First-principles data

CsHfLi2RbSe4 (space group P2, #3) by r2SCAN meta-GGA -> direction-averaged hole mass mh (harmonic mean) 1.053 m0, highest Γ-point phonon frequency of the simulation cell 395.4 cm^-1, mixing enthalpy with respect to C222 Cs2Li2HfSe4 and C222 Rb2Li2HfSe4 1.619 meV per atom
IrMgZn2 (space group I-4m2, #119) by PET-OMat-S (machine-learned potential) -> bulk elastic modulus 121 GPa
Ta2GaC MAX phase (space group P63/mmc), -1.2% biaxial strain in the (0001) plane by SevenNet-l3i5 (machine-learned potential) -> frequency of the lowest Γ-point optical mode (negative values denote imaginary frequencies) 46.91 cm^-1
Fe2MnPd3 (space group P4/mmm, #123), in the MnFe2Co3 lattice by r2SCAN meta-GGA -> mean density of states in a window of roughly ±0.2 eV centred on EF 0.782 states/eV per atom, spin polarization ratio near the Fermi energy -76.44 %, largest atomic spin magnetic moment 3.898 μ_B
AlCuHg2Se4 (space group I-4, #82) by DFT-LDA (remark: without LO-TO splitting) -> highest-frequency Γ mode without LO–TO splitting 355 cm^-1
Mn2O6Zr (space group P-31m, #162), at a pressure of 10 GPa by HSE06 hybrid DFT (remark: not the ground state) -> dilatation ΔV/V -3.806 %
Rh4AlGaSi4 (space group C2/m) by HSE06 hybrid DFT -> mean density of states in a window of roughly ±0.4 eV centred on EF 0.200 states/eV per atom, highest Γ-point phonon frequency of the simulation cell 425.2 cm^-1, mixing enthalpy with respect to P-3m1 Rh2AlSi2 and P-3m1 Rh2GaSi2 0.099 meV per atom
MgCd4Se5 (space group I-4) by PET-OMAD-S+D3(BJ) (machine-learned potential) -> average volume per atom 26.8 Å³/atom
ordered In0.5Ga0.5P0.25As0.75 (space group P3m1, #156) by DFT (PBEsol) -> formation energy from the elements -0.21 eV atom⁻¹
Al2Se5 (space group I4/m, #87), [100] axis strained uniaxially by +2% by r2SCAN meta-GGA (remark: without LO-TO splitting) -> highest-frequency Γ mode without LO–TO splitting 417 cm^-1
Ge2HfO4 (space group P4_2/mbc, #135) by MACE-MPA-0 (machine-learned potential) -> frequency of the lowest Γ-point optical mode (negative values denote imaginary frequencies) 26.09 cm^-1
BaCdHP (space group P6_3mc, #186) by LDA+SOC -> calculated energy gap 0.98 eV